Calculated properties

According to SevenNet-0 (machine-learned potential), LaScW2Fe2 (Pmna) (2 + 2 superlattice) (remark: doubtful: it relaxed to a cell whose proportions differ from the given one's by over 8%) has a bulk modulus K of 117 GPa.

According to PET-OMat-S (machine-learned potential), AlB2-type HfB2 (P6/mmm) has a bulk modulus K of 239 GPa. In experiments on HfB2 (P6/mmm), the bulk modulus is 222 GPa.

According to PET-OMat-S+D3(BJ) (machine-learned potential), MgZnO2 (P3m1) (1 + 1 superlattice) has a bulk modulus K of 126 GPa.

According to DFT-PBEsol, Ag1 In1 Se2 (R-3m) has a bulk modulus K of 74 GPa. When Ag1 In1 Se2 (chalcopyrite, I-42d) is measured, the bulk modulus is 42 GPa.

According to DFT-PBEsol, ordered Sr0.5Ca0.5NbO3 (P4/mmm) (1/1 SL) has a bulk modulus K of 191 GPa.

At the DFT-PBEsol level, TaFe4Zn (F-43m) shows a bulk modulus K of 219 GPa.

According to DFT-PBEsol, Bi1 O3 Y1 (P-3m1) (2/2 SL) has a bulk modulus K of 139 GPa.

At the DFT-PBEsol level, Cu1 Mg1 P2 Y1 (P3m1) shows a bulk modulus K of 82 GPa.

At the PET-OMAD-S (machine-learned potential) level, Ag1 Au1 In4 (P-6m2) (1/1 SL) shows a bulk modulus K of 57 GPa.

According to PET-OMat-S+D3(BJ) (machine-learned potential), Cs1 Lu1 Te2 (R-3m) has a bulk modulus K of 30 GPa.

According to PET-MAD-S 1.6 (machine-learned potential), BaPdAgBiSb (P4/nmm) (1 + 1 superlattice) has a bulk modulus K of 60 GPa.

At the MACE-MPA-0 (machine-learned potential) level, Co1 Cu2 Nb1 Ni1 Ti1 (P-3m1) (2/2 SL) shows a bulk modulus K of 163 GPa.

At the PET-OMat-S (machine-learned potential) level, ordered PbSi2.5Ge2.5 (Pm) (1/1 SL) shows a bulk modulus K of 56 GPa.

At the PET-OMat-S (machine-learned potential) level, TiNiPt2AlGa (Pmm2) (1 + 1 superlattice) shows a bulk modulus K of 164 GPa.

According to DFT (r2SCAN), Hg2SeS (P-4m2) (1 + 1 superlattice) has a bulk modulus K of 54 GPa.

At the PET-MAD-S 1.6 (machine-learned potential) level, ordered Al0.5Ga0.5N (P3m1) (1/1 SL) shows a bulk modulus K of 195 GPa.